DFT-r2SCAN run on amorphous In-Ga-Zn-O (In:Ga:Zn = 2:1:1), In atom (bonded to 5 O; to 6 O without the defect; 3.65 Å from the defect) at an O vacancy (charge +2; the missing O was bonded to 1 In and 2 Ga; nearest metals Ga at 1.7 Å, Ga at 2.2 Å, In at 2.3 Å, Zn at 3.1 Å and In at 3.3 Å) (remark: such values missed their lab check, which had only other elements; a learned potential made the glass; includes a lasting rearrangement of the glass) finished: quadrupole coupling C_Q of ¹¹⁵In = 339 MHz, field-gradient asymmetry η = 0.59
DD-PBE0 on HSE06 geometries run on monoclinic HfO2 in P21/c, Si on Hf's site next to Sr on Hf's site, charge -1, spin 1/2, about C1 symmetry, nucleus: Hf with 7 O at 2.01 to 2.33 Å, 2.1 Å from the atom with the most spin (remark: this charge is never the stable one; the isotropic part lacks core polarization) finished: isotropic ¹⁷⁷Hf hyperfine coupling a = -10.8 MHz, axial ¹⁷⁷Hf hyperfine coupling b (A∥ = a + 2b) = 0.64 MHz
optB88-vdW//rev-vdW-DF2 run on the reaction IrCl(CO)3* → IrCl(CO)2* + CO* on Ir(111) precovered with 11.6 Al per nm², 1.03 nm² cell (remark: the same calculation in rev-vdW-DF2 missed its lab check on clean surfaces' barriers; the search may have missed a lower arrangement of the layer; the path may rise further; only an estimate, as no saddle converged; further bonds break past the saddle) finished: energy of the transition state relative to the gas-phase reactant = 0.00 eV
r2SCAN ΔSCF run on monoclinic ZrO2 in P21/c, Sr on Zr's site next to a vacancy of O, charge -2, on the O site with 3 Zr at 2.05 to 2.16 Å, atom: Sr with 6 O at 2.30 to 2.56 Å, part of the defect (remark: such values missed their lab check, which had only other elements) finished: core-level Sr 3d binding-energy shift (relative to Sr on Zr's site at charge -2) = 0.15 eV, initial-state part of the Sr 3d shift (relative to Sr on Zr's site at charge -2) = 0.43 eV, final-state (screening) part of the Sr 3d shift (relative to Sr on Zr's site at charge -2) = -0.28 eV
LAK on r2SCAN geometries run on amorphous In-Zn oxide (In:Zn = 1:3), In atom (bonded to 5 O; 3.63 Å from the defect) at an O vacancy holding two H (charge +2; as one H on metal and a hydroxyl; the missing O was bonded to 3 In and 1 Zn; nearest metals Zn at 1.7 Å, In at 2.0 Å, In at 2.6 Å, In at 3.0 Å and In at 3.6 Å) (remark: such values missed their lab check, which had only other elements; a learned potential made the glass) finished: quadrupole coupling C_Q of ¹¹⁵In = -252 MHz
r2SCAN with semicore states run on amorphous Ga-Zn-O with Ga:Zn = 5:1, O atom (bonded to 3 Ga at 1.82 to 1.92 Å) (the lower in coupling of 2 such), quenched structure 4, no defects (remark: such values missed their lab check; a learned potential made the glass) finished: quadrupole coupling C_Q of ¹⁷O = 5.18 MHz
HSE06 ΔSCF on r2SCAN+rVV10 geometries run on bare amorphous Al2O3 substrate, surface O atom (bonded to 3 Al; 1.3 Å below the adsorbate-free surface's top heavy atom) beside intact adsorbed MeOH, θ = 0.90 nm⁻² (remark: one small patch, and a learned potential made the glass; at best metastable, as a reacted form is lower) finished: core-level O 1s binding energy (from the vacuum level of the adsorbate-free surface, calibrated to one measured line) = 537.39 eV, core-level O 1s binding-energy shift (relative to the substrate's own line) = 0.56 eV
rev-vdW-DF2 run on Mo(110) with no preadsorbed species, band of the antisymmetric Mo-O stretch of O bonded to three Mo (the higher in wavenumber of 2 such; one mode per cell) at the reacting site after the step OMe* → O* + CH3* (earlier: OMe is adsorbed alone), slab model with a cell area of 1.1 nm² (remark: not checked against measurements; the product may have lower forms) finished: infrared intensity (per cell, field normal to the surface) = 0.0 km/mol
LAK on r2SCAN geometries run on orthorhombic Pmc2₁ MgZnO2 with W at 1.3×10²¹ cm⁻³ on 6.25% of Mg sites, chemically ordered alloy, neutral supercell dopants, host r2SCAN lattice constants, m site symmetry, SOC neglected (remark: not checked against measurements; another form is close in energy, and other methods may prefer it) finished: calculated mean energy of the lowest majority-spin impurity band in the gap (above the valence band edge) = 2.28 eV, calculated bottom of the lowest majority-spin impurity band in the gap (above the valence band edge) = 2.01 eV, calculated top of the lowest majority-spin impurity band in the gap (above the valence band edge) = 2.35 eV, filling of the lowest majority-spin impurity band in the gap = 100 %, share on W of the lowest majority-spin impurity band in the gap = 55 %, share on W's neighbors of the lowest majority-spin impurity band in the gap = 18 %
DD-r2SCAN run on cubic GaAs, pair made of an arsenic vacancy and silicon incorporated on the arsenic sublattice, spin magnetic moments of 1 and 0 μB in charge states +1 and 0, respectively (remark: one charge is never the lowest (negative U); one vibration describes it poorly; such values missed their lab check) finished: effective phonon energy (charge +1, along the +1/0 configuration coordinate) = 10 meV, Huang Rhys factor (charge 0, from the geometry of charge +1) = 54, effective phonon energy (charge 0, along the +1/0 configuration coordinate) = 11 meV, emission width at 0 K (electron capture at charge +1) = 0.13 eV
LAK on r2SCAN geometries run on amorphous Ga-Zn-O with Ga:Zn = 1:5, Zn atom (neighbours O at 1.86 and 1.92 Å; H at 1.67 and 2.10 Å; nearest metal Zn at 2.82 Å; 1.59 Å from the defect) at an O vacancy holding two H (charge 0; as two H on metals; the missing O was bonded to 1 Ga and 3 Zn; nearest metals Zn at 1.6 Å, Ga at 2.0 Å, Zn at 2.2 Å, Zn at 2.3 Å and Ga at 3.3 Å) (remark: such values missed their lab check; a learned potential made the glass) finished: quadrupole coupling C_Q of ⁶⁷Zn = 45.8 MHz, field-gradient asymmetry η = 0.51
HSE06 on r2SCAN geometries run on amorphous In-Ga-O with In:Ga = 3:1, O atom (of a hydroxyl; neighbours In at 2.23 Å (which has 6 O), In at 2.24 Å (5 O), In at 2.35 Å (6 O); H at 1.027 Å; 1.03 Å from the defect) at interstitial H (charge -1; as a hydroxyl; nearest metals In at 2.3 Å, In at 2.4 Å, In at 2.7 Å, In at 2.9 Å and In at 2.9 Å) (remark: such values missed their lab check; a learned potential made the glass; metals trap two of the electrons, and in HSE06 such forms are almost never as stable as charge +1) finished: quadrupole coupling C_Q of ¹⁷O = -3.02 MHz, field-gradient asymmetry η = 0.39
r2SCAN on r2SCAN+rVV10 geometries run on AlN(0001), with OH on three in four of the top Al atoms and H2O on the rest, surface O atom (bonded to 2 H and Al; donating 2 H bonds to O; level with the adsorbate-free surface's top heavy atom; O-Al 1.82 Å) beside reacted acetic acid (split into C2H3O2 (on Al) and H (on O)), coverage 1.00 per nm² (remark: the slab has an unscreened polarization field; the surface is metastable, as it has a lower form; other products may be lower) finished: Bader charge of O (ground state) = -1.47 e, Bader charge of O (with the core hole, counting its charge) = -0.88 e
HSE06 at r2SCAN's lattice run on ordered Hf0.5Zr0.5O2 in Pc, pair made of titanium incorporated on the hafnium sublattice and nitrogen incorporated on the oxygen sublattice, polar orthorhombic phase, Hf and Zr in alternate (001) planes, charge +1, at a 3-fold site of O, C1 symmetry, local vibrational mode: the only one, mainly a stretch of O-N (remark: its lab check passed, but had no case like this; may lie within the host's longitudinal optical band) finished: harmonic wavenumber = 894 cm-1
HSE06 ΔSCF on r2SCAN geometries run on amorphous In-Ga-Zn-O (In:Ga:Zn = 2:3:1), In atom (neighbours O at 2.06, 2.07, 2.07, 2.09 and 2.43 Å; nearest metal Ga at 2.94 Å; 2.76 Å from the defect) at interstitial H (charge +1; as a hydroxyl; nearest metals In at 2.5 Å, In at 2.6 Å, In at 2.8 Å, In at 2.9 Å and Ga at 3.1 Å) (remark: not checked against measurements; a learned potential made the glass; without the cell's charged background, about 0.2 eV higher per unit of positive charge) finished: core-level In 3d binding-energy shift (relative to its element's mean in the defect-free film) = 0.17 eV
r2SCAN+rVV10 run on rutile TiO2 with 2 La for Ti and 2 interstitial H in 8 formula units, lowest arrangement found, stress-free, space group P-1, the ideal rutile cell's axes a ≤ b (remark: this method missed its lab check; the rutile cell is probably only metastable; the rutile cell is partly reconstructed; functionals disagree on whether it's polar; undoped rutile TiO2 comes out much too soft) finished: soft-mode share of the ionic permittivity along b = 0.17